First-principles data

## intermetallic Ca2Rh (No. 140), neutral V(Rh) defect, Ca-rich limit, 24-atom supercell
N12 results
remark: doubtful: it includes the strain energy of another functional's geometry
formation energy: 0.27 eV

## intermetallic Ti2TaMo3 (No. 156), neutral V(Mo) defect (next to 3 Mo, 3 Ta and 2 Ti), 36-atom supercell, elemental reference states
GGA-PBEsol results
formation energy: 3.18 eV

## In4PAs2Sb (No. 1), neutral V(In) defect (next to 2 As and 2 Sb), 32-atom supercell, elemental reference states
PET-OMat-S (machine-learned potential) results
formation energy: 2.14 eV

## Ga2B4As3Sb3 (No. 156), neutral V(Ga) defect (next to 3 As and 1 Sb), 36-atom supercell, elemental reference states
r²SCAN results
remark: doubtful
formation energy: 2.01 eV

## SnGe8Si3 (Cm), neutral Si vacancy (next to 3 Ge and 1 Si), 24-atom cell, from the pure elements
r²SCAN results
remark: doubtful: a label or description may not fit the structure that was computed
formation energy: 1.77 eV

## HfSbSe4 (No. 12), neutral Sb(Hf) defect, 36-atom supercell, elemental reference states
rVV10 results
formation energy: 3.47 eV

## intermetallic Mo6IrCu (No. 200), neutral V(Mo) defect, 32-atom supercell, elemental reference states
r²SCAN results
formation energy: 2.40 eV

## Na5H4F (No. 166), neutral Li(i) defect, 40-atom supercell, elemental reference states
PBEsol+D3(BJ) results
remark: doubtful: it includes the strain energy of another functional's geometry
formation energy: 1.93 eV

## intermetallic Mg3ZrPd4 (No. 123), neutral V(Mg) defect (14-fold site), 32-atom supercell, elemental reference states
revTPSS results
remark: doubtful: it includes the strain energy of another functional's geometry
formation energy: 2.43 eV

## CrCo3 (P4/mmm), neutral Co-on-Cr antisite, 32-atom cell, Co-rich
r²SCAN+rVV10 results
remark: doubtful
formation energy: -0.95 eV

## intermetallic Y4ZnGa3 (No. 25), neutral V(Ga) defect (site 1 of 3), 32-atom supercell, elemental reference states
HSE results
remark: doubtful: it includes the strain energy of another functional's geometry
formation energy: 2.48 eV

## Cs2TeI4 (No. 139), neutral V(I) defect, 28-atom supercell, elemental reference states
GGA-PBEsol results
formation energy: 1.78 eV

## In7NP3As3 (No. 44), neutral As(P) defect (site 1 of 3), 28-atom supercell, elemental reference states
HSE results
remark: doubtful: it includes the strain energy of another functional's geometry
formation energy: -0.02 eV

## In2Ga3N5 (indium gallium nitride) (No. 8), neutral Ga(In) defect (site 2 of 2), 30-atom supercell, elemental reference states
GGA-PBEsol results
remark: doubtful: it relaxed to a cell whose proportions differ from the given one's by over 8%
formation energy: -1.52 eV

## ZrTi7N8 (Cmmm), neutral N vacancy (site 2 of 3), 32-atom cell, from the pure elements
r²SCAN results
formation energy: 3.11 eV

## intermetallic CaIrGaAl (No. 160), neutral V(Al) defect, 52-atom supercell, elemental reference states
r²SCAN results
formation energy: 2.46 eV

## Ta4VN5 (tantalum vanadium nitride) (No. 187), neutral Vac(V) defect, 40-atom supercell, elemental reference states
BEEF-vdW results
remark: doubtful: it includes the strain energy of another functional's geometry
formation energy: 3.58 eV

## ScInGaN3 (scandium indium gallium nitride) (No. 8), neutral Sc(Ga) defect (site 1 of 2), 36-atom supercell, elemental reference states
GGA-PBEsol results
formation energy: -2.59 eV

## intermetallic Sc2Pd2Sn (No. 166), neutral Sc(Pd) defect, 35-atom supercell, elemental reference states
SCAN+rVV10 results
remark: doubtful: it includes the strain energy of another functional's geometry
formation energy: 1.60 eV

## Pd4Ag3Te (palladium silver telluride) (No. 139), neutral V(Ag) defect (14-fold site), 32-atom supercell, elemental reference states
HSE results
remark: doubtful: it includes the strain energy of another functional's geometry
formation energy: 1.14 eV

## FrCdCl3 (Pm-3m), neutral Cd vacancy, 40-atom cell, from the pure elements
GGA-PBEsol results
formation energy: 4.53 eV

## Sr2Au4Ge3As (No. 115), neutral V(Au) defect (site 1 of 3), 30-atom supercell, elemental reference states
GGA-PBEsol results
formation energy: 1.10 eV

## MoSiC2 (No. 160), neutral V(C) defect (next to 3 Mo and 1 Si), 32-atom supercell, elemental reference states
r²SCAN results
formation energy: 0.98 eV

## Mn3Si (Fm-3m), neutral Si vacancy, 32-atom cell, Mn-rich
LAK results
remark: doubtful: it includes the strain energy of another functional's geometry
formation energy: 2.69 eV